Calculated properties

We ran harmonic transition-state theory on r2SCAN+rVV10//rev-vdW-DF2 on the fragmentation of adsorbed Al(C₂H₅)₃F into Al(C₂H₅)₂F and C₂H₅ adspecies on Al-terminated RuAl(100) (remark: the same calculation in rev-vdW-DF2 missed its lab check on barriers; no saddle, as the path falls straight to the products) and found that its log₁₀ of the forward rate constant k_f (s⁻¹) at 200 °C is 11.3, its log₁₀ of the forward rate constant k_f (s⁻¹) at 300 °C is 11.0, its log₁₀ of the forward rate constant k_f (s⁻¹) at 400 °C is 10.8 and its log10 of the reverse rate constant in s⁻¹ at 300 °C, per site at unit coverages is 8.0. We ran harmonic transition-state theory on optB88-vdW//rev-vdW-DF2 on the reaction RuF5* + Zn* → RuF4* + ZnF* on Ru(0001) (remark: the same calculation in rev-vdW-DF2 missed its lab check on barriers; the saddle is only one stage's, and another may be higher; DFT didn't follow the whole path) and found that its log₁₀(k_1/s⁻¹), forward step, per site with θ = 1 for each adsorbed reactant, T = 200 °C is 12.2, its log₁₀(k_1/s⁻¹), forward step, per site with θ = 1 for each adsorbed reactant, T = 300 °C is 12.4, its log₁₀(k_1/s⁻¹), forward step, per site with θ = 1 for each adsorbed reactant, T = 400 °C is 12.4 and its log10 of the reverse rate constant in s⁻¹ at 300 °C, per site at unit coverages is 5.9. When the reaction CH3N* → CH2N* + H* on Si-terminated hexagonal MoSi2(10-11) is calculated with harmonic transition-state theory on r2SCAN+rVV10//rev-vdW-DF2 (remark: the same calculation in rev-vdW-DF2 missed its lab check on barriers), the log₁₀ of the forward rate constant k_f (s⁻¹) at 200 °C is 5.3, the log₁₀ of the forward rate constant k_f (s⁻¹) at 300 °C is 6.7, the log₁₀ of the forward rate constant k_f (s⁻¹) at 400 °C is 7.6 and the log10 of the reverse rate constant in s⁻¹ at 300 °C, per site at unit coverages is 7.4. We ran harmonic transition-state theory on r2SCAN+rVV10//rev-vdW-DF2 on fluorine-assisted abstraction NH₃* + F* → NH₂* + HF* on Ir(111) precovered with 7.8 F per nm² (1.03 nm² cell) (remark: the same calculation in rev-vdW-DF2 missed its lab check on clean surfaces' barriers; a lower path, on which other bonds change too, may exist; may be too fast, as any rise to the separated fragments isn't counted) and found that its log₁₀(k_1/s⁻¹), forward step, per site with θ = 1 for each adsorbed reactant, T = 200 °C is -6.1, its log₁₀(k_1/s⁻¹), forward step, per site with θ = 1 for each adsorbed reactant, T = 300 °C is -2.7 and its log₁₀(k_1/s⁻¹), forward step, per site with θ = 1 for each adsorbed reactant, T = 400 °C is -0.2. We ran harmonic transition-state theory on optB88-vdW//rev-vdW-DF2 on the reaction CNH2* → CNH* + H* on Al-terminated Al3Ti(110) (remark: the same calculation in rev-vdW-DF2 missed its lab check on barriers) and found that its log₁₀ of the forward rate constant k_f (s⁻¹) at 200 °C is 2.4, its log₁₀ of the forward rate constant k_f (s⁻¹) at 300 °C is 4.3, its log₁₀ of the forward rate constant k_f (s⁻¹) at 400 °C is 5.7 and its log10 of the reverse rate constant in s⁻¹ at 300 °C, per site at unit coverages is 4.0. We ran harmonic transition-state theory on optB88-vdW//rev-vdW-DF2 on the reaction Co(tmeda)* → Co(CH3N(CH2)CH2CH2N(CH3)CH3)* + H* on Co/Si-terminated CoSi(100) (tmeda: tetramethylethylenediamine) (remark: the same calculation in rev-vdW-DF2 missed its lab check on barriers) and found that its log₁₀ of the forward rate constant k_f (s⁻¹) at 200 °C is 7.0, its log₁₀ of the forward rate constant k_f (s⁻¹) at 300 °C is 7.9, its log₁₀ of the forward rate constant k_f (s⁻¹) at 400 °C is 8.6 and its log10 of the reverse rate constant in s⁻¹ at 300 °C, per site at unit coverages is 6.3. When SiCl₂OH* → SiClOH* + Cl* on Ru/Si-terminated RuSi(110) with the CsCl structure is calculated with harmonic transition-state theory on rev-vdW-DF2 (remark: this method missed its lab check on barriers), the log₁₀ of the forward rate constant k_f (s⁻¹) at 200 °C is 6.5, the log₁₀ of the forward rate constant k_f (s⁻¹) at 300 °C is 7.7, the log₁₀ of the forward rate constant k_f (s⁻¹) at 400 °C is 8.5 and the log10 of the reverse rate constant in s⁻¹ at 300 °C, per site at unit coverages is 10.5. When the reaction Al(C2H5)2(Cp)* → Al(C2H5)(Cp)* + C2H5* on Al/Ni-terminated NiAl(110) is calculated with harmonic transition-state theory on rev-vdW-DF2 (remark: this method missed its lab check on barriers), the log₁₀ of the forward rate constant k_f (s⁻¹) at 200 °C is 9.1, the log₁₀ of the forward rate constant k_f (s⁻¹) at 300 °C is 9.8, the log₁₀ of the forward rate constant k_f (s⁻¹) at 400 °C is 10.3, the log10 of the reverse rate constant in s⁻¹ at 300 °C, per site at unit coverages is 9.3 and the log10 of the reaction probability per incident gas molecule at 300 °C is 0.0. When the reaction COOH* → COH* + O* on Mo(110) is calculated with harmonic transition-state theory on r2SCAN+rVV10//rev-vdW-DF2 (remark: the same calculation in rev-vdW-DF2 missed its lab check on barriers), the log₁₀ of the forward rate constant k_f (s⁻¹) at 200 °C is 9.5, the log₁₀ of the forward rate constant k_f (s⁻¹) at 300 °C is 10.2, the log₁₀ of the forward rate constant k_f (s⁻¹) at 400 °C is 10.6 and the log10 of the reverse rate constant in s⁻¹ at 300 °C, per site at unit coverages is -3.7. When the reaction acac* + H2O* → Hacac* + OH* on Pt(111) (Hacac: acetylacetone (enol), acac: acetylacetonate) is calculated with harmonic transition-state theory on rev-vdW-DF2 (remark: this method missed its lab check on barriers), the log₁₀(k_1/s⁻¹), forward step, per site with θ = 1 for each adsorbed reactant, T = 200 °C is 7.9, the log₁₀(k_1/s⁻¹), forward step, per site with θ = 1 for each adsorbed reactant, T = 300 °C is 8.4 and the log₁₀(k_1/s⁻¹), forward step, per site with θ = 1 for each adsorbed reactant, T = 400 °C is 8.8. When the reaction CH3CO* → CH3C* + O* on Rh(111) is calculated with harmonic transition-state theory on optB88-vdW//rev-vdW-DF2 (remark: the same calculation in rev-vdW-DF2 missed its lab check on barriers), the log₁₀ of the forward rate constant k_f (s⁻¹) at 200 °C is -1.6, the log₁₀ of the forward rate constant k_f (s⁻¹) at 300 °C is 0.8, the log₁₀ of the forward rate constant k_f (s⁻¹) at 400 °C is 2.6 and the log10 of the reverse rate constant in s⁻¹ at 300 °C, per site at unit coverages is -1.5. When the reaction Cu(cyclo[CCHCHCHCH])(P(CH3)3)* → Cu(P(CH3)3)* + cyclo[CCHCHCHCH]* on Cu(111) is calculated with harmonic transition-state theory on r2SCAN+rVV10//rev-vdW-DF2 (remark: the same calculation in rev-vdW-DF2 missed its lab check on barriers), the log₁₀ of the forward rate constant k_f (s⁻¹) at 200 °C is 3.9, the log₁₀ of the forward rate constant k_f (s⁻¹) at 300 °C is 5.6, the log₁₀ of the forward rate constant k_f (s⁻¹) at 400 °C is 6.8 and the log10 of the reverse rate constant in s⁻¹ at 300 °C, per site at unit coverages is 13.1. When the dissociation of Zn(acac)* into Zn* and acac* on Ni(111) (acac: acetylacetonate) is calculated with harmonic transition-state theory on optB88-vdW//rev-vdW-DF2 (remark: the same calculation in rev-vdW-DF2 missed its lab check on barriers), the log₁₀ of the forward rate constant k_f (s⁻¹) at 200 °C is 6.6, the log₁₀ of the forward rate constant k_f (s⁻¹) at 300 °C is 7.5, the log₁₀ of the forward rate constant k_f (s⁻¹) at 400 °C is 8.0 and the log10 of the reverse rate constant in s⁻¹ at 300 °C, per site at unit coverages is 10.2. When surface decomposition of SiH₄* to SiH₃* + H* on the Si termination of tetragonal-phase WSi₂(112) is calculated with harmonic transition-state theory on optB88-vdW//rev-vdW-DF2 (remark: the same calculation in rev-vdW-DF2 missed its lab check on barriers), the log₁₀ of the forward rate constant k_f (s⁻¹) at 200 °C is 5.5, the log₁₀ of the forward rate constant k_f (s⁻¹) at 300 °C is 6.4, the log₁₀ of the forward rate constant k_f (s⁻¹) at 400 °C is 7.1, the log10 of the reverse rate constant in s⁻¹ at 300 °C, per site at unit coverages is -2.3 and the log10 of the reaction probability per incident gas molecule at 300 °C is -4.9. When the loss of one H atom from adsorbed CH₃C to the Al/Rh-terminated RhAl(110) surface, leaving CH₂C* and H* is calculated with harmonic transition-state theory on r2SCAN+rVV10//rev-vdW-DF2 (remark: the same calculation in rev-vdW-DF2 missed its lab check on barriers), the log₁₀ of the forward rate constant k_f (s⁻¹) at 200 °C is 6.3, the log₁₀ of the forward rate constant k_f (s⁻¹) at 300 °C is 7.3, the log₁₀ of the forward rate constant k_f (s⁻¹) at 400 °C is 7.9 and the log10 of the reverse rate constant in s⁻¹ at 300 °C, per site at unit coverages is 6.9. We ran harmonic transition-state theory on r2SCAN+rVV10//rev-vdW-DF2 on the SiH₂CH₃* → SiHCH₃* + H* step on the Si-terminated RhSi(011) slab (MnP prototype, axes b < a < c) (remark: the same calculation in rev-vdW-DF2 missed its lab check on barriers) and found that its log₁₀ of the forward rate constant k_f (s⁻¹) at 200 °C is 11.4, its log₁₀ of the forward rate constant k_f (s⁻¹) at 300 °C is 11.7, its log₁₀ of the forward rate constant k_f (s⁻¹) at 400 °C is 11.9 and its log10 of the reverse rate constant in s⁻¹ at 300 °C, per site at unit coverages is 10.5.